Computed values

When a C atom (bonded to H, 2 C and Ru, and to W of the surface; one of 2 alike) of intact adsorbed RuCp2 on bare W(110) slab (adsorbate coverage of 0.88 per nm²) is calculated with r²SCAN ΔSCF on r²SCAN+rVV10 geometries (remark: not checked against measurements; partly dissociated, with a bond stretched by over 18%), the work-function-corrected C 1s BE shift (adsorbate-free surface Φ added) relative to C bonded to H, 2 C and Ru in gas-phase Ru(C5H5)2 is -0.91 eV, the initial-state part of the C 1s shift (relative to C bonded to H, 2 C and Ru in gaseous RuCp2, after adding the adsorbate-free surface's work function) is 1.74 eV and the final-state (screening) part of the C 1s shift (relative to C bonded to H, 2 C and Ru in gaseous RuCp2, after adding the adsorbate-free surface's work function) is -2.65 eV.

When a C atom (bonded to O and 3 C; one of 4 alike) of intact adsorbed Hf(OtBu)4 on bare Ru(0001) slab (adsorbate coverage of 0.63 per nm²) is calculated with RPBE ΔSCF on r²SCAN+rVV10 geometries (remark: not checked against measurements), the core-level C 1s binding-energy shift (relative to C bonded to O and 3 C in gaseous Hf(OtBu)4, after adding the adsorbate-free surface's work function) is -0.33 eV.

When a C atom (in C4H10N; bonded to 3 H and C; C-C 1.52 Å) of reacted Hf(NEt2)4 (split into C12H30HfN3 (on O) and C4H10N (on Mo)) on Mo(110), with half a layer of O in threefold hollows (2×1) (coverage 0.55 per nm²) is calculated with RPBE ΔSCF on r²SCAN+rVV10 geometries (remark: not checked against measurements; other products may be lower), the core-level C 1s binding-energy shift (relative to C bonded to 3 H and C in gaseous Hf(NEt2)4, after adding the adsorbate-free surface's work function) is -0.39 eV.

When a C atom (in C8H19N2Si; bonded to 3 H and C; one of 6 alike) of reacted SiH2(NHtBu)2 (split into C8H19N2Si (on N and Si), H (on Si) and 2 × H (on N)) on beta-Si3N4 (0001) (clean surface) (adsorbate coverage of 0.67 per nm²) is calculated with HSE06 ΔSCF on r²SCAN+rVV10 geometries (remark: not checked against measurements; the surface is metastable, as it has a lower form; other products may be lower), the core-level C 1s binding-energy shift (relative to C bonded to 3 H and C in gaseous SiH2(NHtBu)2) is -0.34 eV.

We ran r²SCAN ΔSCF on r²SCAN+rVV10 geometries on a C atom (in C6H5CoO; bonded to H, 2 C and Co; one of 3 alike) of the adsorbed product of the step CoCp(CO)2 → Co(C5H5)(CO)* + CO* on bare Cu(110) slab (adsorbate coverage of 0.93 per nm²) (remark: not checked against measurements; the product may have lower forms) and found that its core-level C 1s binding-energy shift (relative to C bonded to H, 2 C and Co in gaseous CoCp(CO)2, after adding the adsorbate-free surface's work function) is -1.83 eV, its initial-state part of the C 1s shift (relative to C bonded to H, 2 C and Co in gaseous CoCp(CO)2, after adding the adsorbate-free surface's work function) is 0.47 eV and its final-state (screening) part of the C 1s shift (relative to C bonded to H, 2 C and Co in gaseous CoCp(CO)2, after adding the adsorbate-free surface's work function) is -2.30 eV.

When a C atom (in C2H5Al; bonded to 2 H, C and Al) of the adsorbed product of the step O-H* + O-AlEt2* → (O)2AlEt* + C2H6 (earlier: AlEt3 monomer binds at O-H and loses Et as C2H6) on hydroxylated (0001) surface of α-Al2O3 with a bridging OH density of 15.3 nm⁻² (adsorbate coverage of 0.73 per nm²) is calculated with HSE06 ΔSCF on r²SCAN+rVV10 geometries (remark: not checked against measurements; the product may have lower forms), the binding-energy shift ΔEB of the C 1s level relative to C with 2 H, C and Al as neighbors in gaseous Et3Al is -1.55 eV.

When a C atom (in C6H18HfN3; bonded to 3 H and N; one of 6 alike) of the adsorbed product of the step Ge-H* + Hf(NMe2)4 → Ge-Hf(NMe2)3* + HNMe2 on H–Ge(100)(2×1) with one Ge–H bond per dimer atom (adsorbate coverage of 0.78 per nm²) is calculated with PBEsol ΔSCF on r²SCAN+rVV10 geometries (remark: not checked against measurements; the product may have lower forms), the carbon 1s core-electron binding-energy shift relative to C bonded to 3 H and N in gaseous Hf(NMe2)4, averaged over 8 such atoms is -0.05 eV.

When a C atom (bonded to 2 H, C and Ga, and to Al of the surface) of intact adsorbed GaEt3 on pristine AlN(10-10) (adsorbate coverage of 1.08 per nm²) is calculated with r²SCAN ΔSCF on r²SCAN+rVV10 geometries (remark: not checked against measurements; at best metastable, as a reacted form is lower), the ΔBE(C 1s) relative to C bonded to 2 H, C and Ga in gaseous GaEt3 is -0.44 eV, the initial-state C 1s shift relative to C bonded to 2 H, C and Ga in triethylgallium vapour is 0.93 eV and the final-state (screening) part of the C 1s shift (relative to C bonded to 2 H, C and Ga in gaseous GaEt3) is -1.37 eV.

We ran HSE06 ΔSCF on a C atom (bonded to 1 H at 1.10 Å and 3 Si at 1.86 to 1.87 Å; bonded to the added H; 1.1 Å into the 4H-SiC from the interface) at interstitial H (charge 0; spin moment 1 μB; 0.1 Å into the 4H-SiC from the interface) in a stack of SiO2/4H-SiC(1-100) (remark: atoms' shifts narrowly missed their lab check; one small model of the interface; the mean of any spin-split line) and found that its EB(C 1s, with defect) − EB(C 1s, same atom without defect) is -0.15 eV.

We ran PBEsol ΔSCF on r²SCAN+rVV10 geometries on a C atom (in a molecule with no bond to the surface; bonded to 3 H and C; one of 3 alike) of intact adsorbed B(OEt)3 on α-cristobalite SiO2(101) with 4.9 single silanols per nm² (coverage 0.61 per nm²) (remark: not checked against measurements) and found that its core-level C 1s binding-energy shift (relative to C bonded to 3 H and C in gaseous B(OEt)3) is 0.17 eV.

When a C atom (in CH3Al; bonded to 3 H and Al) of the adsorbed product of the step AlMe2* → AlMe* + Me* (earlier: AlMe3 monomer dissociates at its bond to Me) on bare Al(111) (coverage 0.91 per nm²) is calculated with PBEsol ΔSCF on r²SCAN+rVV10 geometries (remark: not checked against measurements; the product may have lower forms), the vacuum-referenced C 1s BE shift (adsorbate-free substrate's work function added) from the vapor-phase AlMe3 value for C with bonds to 3 H and Al is -1.63 eV.

When a C atom (in C3H9Si; bonded to 3 H and Si; one of 3 alike) of the adsorbed product of the step SiMe3(NHSiMe3) → SiMe3* + NHSiMe3* on bare TiN(100) (coverage 0.86 per nm²) is calculated with r²SCAN ΔSCF on r²SCAN+rVV10 geometries (remark: not checked against measurements; the program warned about the relaxation's electronic state; the product may have lower forms; the hole is probably overscreened in this small cell), the core-level C 1s binding-energy shift (relative to C bonded to 3 H and Si in gaseous SiMe3(NHSiMe3), after adding the adsorbate-free surface's work function) is -1.48 eV and the final-state (screening) part of the C 1s shift (relative to C bonded to 3 H and Si in gaseous SiMe3(NHSiMe3), after adding the adsorbate-free surface's work function) is -1.98 eV.

When a C atom (in C5H5; bonded to H and 2 C, and to Ti of the surface; one of 5 alike) of reacted HfCp(NMe2)3 (split into C6H18HfN3 (on Si and Ti) and C5H5 (on Ti)) on bare TiSi2 (001) substrate (C54 phase) (adsorbate coverage of 0.64 per nm²) is calculated with r²SCAN ΔSCF on r²SCAN+rVV10 geometries (remark: not checked against measurements; the thin slab distorts; the surface is metastable, as it has a lower form; other products may be lower), the core-level C 1s binding-energy shift (relative to C bonded to H, 2 C and Hf in gaseous HfCp(NMe2)3, after adding the adsorbate-free surface's work function) is -1.69 eV, the initial-state part of the C 1s shift (relative to C bonded to H, 2 C and Hf in gaseous HfCp(NMe2)3, after adding the adsorbate-free surface's work function) is 0.61 eV and the final-state (screening) part of the C 1s shift (relative to C bonded to H, 2 C and Hf in gaseous HfCp(NMe2)3, after adding the adsorbate-free surface's work function) is -2.30 eV.

When the Be–Al complex (Be_C–Al_C) in carbon [Fd-3m] (charge -1, atom: C with 3 C at 1.51 to 1.52 Å and 1 Al at 1.86 Å, 1.9 Å from the defect) is calculated with HSE06 ΔSCF on r²SCAN geometries (remark: such values missed their lab check; one k-point can split like atoms by about 0.3 eV), the C 1s core-level shift relative to the perfect crystal is -3.18 eV.

When the vacancy–F complex (V_Si–F_C) in 4H-silicon carbide [P63mc] (4H polytype, charge -3, on the Si site with 4 C at 1.88 to 1.89 Å and the C site with 4 Si at 1.88 to 1.90 Å, atom: C with 3 Si at 1.77 Å, 2.1 Å from the defect) is calculated with r²SCAN ΔSCF (remark: such values missed their lab check), the C 1s core-level shift relative to the same site in the perfect crystal is -3.10 eV, the ΔEB(C 1s) relative to the perfect-crystal C site average is -3.12 eV, the initial-state component of the carbon 1s XPS chemical shift, referenced to the same crystallographic site in the defect-free host is -2.94 eV and the final-state relaxation contribution to the C 1s BE shift from the perfect-lattice value at the same site is -0.16 eV.

We ran r²SCAN ΔSCF on r²SCAN+rVV10 geometries on a C atom (bonded to H and 2 O) of intact adsorbed HCOOH on hydroxylated (-111) facet of m-HfO2 bearing 2.3 terminal and 2.3 bridging OH groups plus 2.3 adsorbed H2O per nm² (adsorbate coverage of 0.76 per nm²) (remark: not checked against measurements; at best metastable, as a reacted form is lower; less sure, as electrons probably drifted into a level that the hole pulls down) and found that its ΔEb(C 1s) relative to the C site with bonds to H and 2 O in an isolated HCOOH molecule is -1.72 eV and its final-state (screening) contribution to the C 1s binding-energy shift relative to C bonded to H and 2 O in gaseous HCOOH is -2.12 eV.

We ran r²SCAN ΔSCF on r²SCAN+rVV10 geometries on a C atom (bonded to 2 F and C, and to Si of the surface) of intact adsorbed hexafluorobutadiene on bare Si0.5Ge0.5(100), with buckled dimers (p(2×2)) (coverage 0.82 per nm²) (remark: not checked against measurements; one random arrangement of the alloy) and found that its C 1s CLS vs. the C site with 2 F and one C as bonded neighbors in gas-phase C4F6 is -2.58 eV, its ΔBE_initial-state(C 1s) vs. C bonded to 2 F and C in C4F6(g) is -0.63 eV and its final-state contribution to the C 1s core-level shift relative to C bonded to 2 F and C in gas-phase C4F6 is -1.95 eV.

We ran HSE06 ΔSCF on r²SCAN+rVV10 geometries on a C atom (bonded to 2 F and C, and to N of the surface; one of 2 alike) of intact adsorbed hexafluorobutadiene on pristine GaN(10-10) (adsorbate coverage of 1.01 per nm²) (remark: not checked against measurements) and found that its C 1s CLS vs. the C site with 2 F and one C as bonded neighbors in gas-phase C4F6 is -1.61 eV.

We ran r²SCAN ΔSCF on r²SCAN+rVV10 geometries on a C atom (bonded to 3 H and C; one of 4 alike) of intact adsorbed SiH2(NEt2)2 on adsorbate-free Si(100) with buckled Si-Si dimers in a p(2×2) arrangement (adsorbate coverage of 0.42 per nm²) (remark: not checked against measurements; partly dissociated, with a bond stretched by over 18%; at best metastable, as a reacted form is lower) and found that its C 1s binding energy shift vs. C bonded to 3 H and C in gas-phase BDEAS is -0.11 eV, its initial-state part of the C 1s shift (relative to C bonded to 3 H and C in gaseous SiH2(NEt2)2) is 1.29 eV and its final-state (screening) part of the C 1s shift (relative to C bonded to 3 H and C in gaseous SiH2(NEt2)2) is -1.40 eV.

When a C atom (bonded to 3 H and N; one of 6 alike) of intact adsorbed SiH(NMe2)3 on Ir(111) with one fcc-bound O atom per four top-layer Ir atoms (2×2 periodicity) (adsorbate coverage of 0.98 per nm²) is calculated with r²SCAN ΔSCF on r²SCAN+rVV10 geometries (remark: not checked against measurements; at best metastable, as a reacted form is lower), the EB(C 1s) + Φ(adsorbate-free surface) − EB(C 1s, C bonded to 3 H and N in gas-phase SiH(NMe2)3) is -0.23 eV.

When a C atom (in C4H13N2OZr; bonded to 3 H and N; one of 4 alike) of the adsorbed product of the step O-Zr(NMe2)3* + H2O → O-Zr(NMe2)2(OH)* + HNMe2 (earlier: Zr(NMe2)4 binds at O-H and loses NMe2 as HNMe2) on a-InGaZnO4 (6.9 OH/nm²) (adsorbate coverage of 0.86 per nm²) is calculated with PBEsol ΔSCF on r²SCAN+rVV10 geometries (remark: not checked against measurements; one small patch, and a learned potential made the glass; the surface is metastable, as it has a lower form; the product may have lower forms), the carbon 1s core-level binding-energy shift relative to gas-phase TDMAZ C bonded to 3 H and N, averaged over 8 atoms is -0.35 eV.

We ran PBEsol ΔSCF on r²SCAN+rVV10 geometries on a C atom (bonded to 3 H and C) of intact adsorbed Pt(MeCp)Me3 on bare Co(0001) slab (adsorbate coverage of 1.19 per nm²) (remark: not checked against measurements; at best metastable, as a reacted form is lower) and found that its core-level C 1s binding-energy shift (relative to C bonded to 3 H and C in gaseous Pt(MeCp)Me3, after adding the adsorbate-free surface's work function) is -0.66 eV.

We ran r²SCAN ΔSCF on r²SCAN+rVV10 geometries on a C atom (in C9H9O3Ru; bonded to 2 H, C and Ru; C-C 1.44 Å, C-Ru 2.21 Å) of the adsorbed product of the step Ru(dmbd)(CO)3 → C9H9O3Ru* + H* (Ru(dmbd)(CO)3 dissociates at a C-H bond of one of the diene's methyls; dmbd = 2,3-dimethylbutadiene) on Pt(111) with one fcc-bound O atom per four top-layer Pt atoms (2×2 periodicity) (adsorbate coverage of 0.94 per nm²) (remark: not checked against measurements; the program warned about the relaxation's electronic state; the product may have lower forms) and found that its core-level C 1s binding-energy shift (relative to C bonded to 2 H, C and Ru in gaseous Ru(dmbd)(CO)3, after adding the adsorbate-free surface's work function) is -0.78 eV, its initial-state part of the C 1s shift (relative to C bonded to 2 H, C and Ru in gaseous Ru(dmbd)(CO)3, after adding the adsorbate-free surface's work function) is 1.42 eV and its final-state (screening) part of the C 1s shift (relative to C bonded to 2 H, C and Ru in gaseous Ru(dmbd)(CO)3, after adding the adsorbate-free surface's work function) is -2.20 eV.

We ran r²SCAN ΔSCF on r²SCAN+rVV10 geometries on a C atom (in C9H17N2Zr; bonded to H, 2 C and Zr; one of 5 alike) of the adsorbed product of the step O-H* + ZrCp(NMe2)3 → O-Zr(C5H5)(NMe2)2* + HNMe2 on surface-hydroxylated m-ZrO2(001) (7.5 OH_br/nm²) (adsorbate coverage of 0.93 per nm²) (remark: not checked against measurements; the product may have lower forms) and found that its ΔBE(C 1s) vs. gas-phase ZrCp(NMe2)3 C bonded to H, 2 C and Zr is -0.35 eV, its initial-state part of the C 1s shift (relative to C bonded to H, 2 C and Zr in gaseous ZrCp(NMe2)3) is 0.57 eV and its final-state (screening) part of the C 1s shift (relative to C bonded to H, 2 C and Zr in gaseous ZrCp(NMe2)3) is -0.92 eV.

When a C atom (in C2H5Zn; bonded to 3 H and C) of the adsorbed product of the step O-H* + ZnEt2 → O-ZnEt* + C2H6 on hydroxyl-terminated bixbyite Y2O3(111) with 3.1 bridging OH groups per square nanometer (adsorbate coverage of 0.52 per nm²) is calculated with PBEsol ΔSCF on r²SCAN+rVV10 geometries (remark: not checked against measurements; the product may have lower forms), the core-level C 1s binding-energy shift relative to C bonded to 3 H and C in gaseous ZnEt2 is -1.46 eV.

We ran PBEsol ΔSCF on r²SCAN+rVV10 geometries on a C atom (bonded to H and 2 C) of intact adsorbed hexafluoroacetylacetone (enol) on beta-Ga2O3 (010) (clean surface) (adsorbate coverage of 0.73 per nm²) (remark: not checked against measurements; the surface is metastable, as it has a lower form; at best metastable, as a reacted form is lower; a bond of the surface opens) and found that its C 1s core-level shift relative to C bonded to H and 2 C in gas-phase Hhfac is -1.02 eV.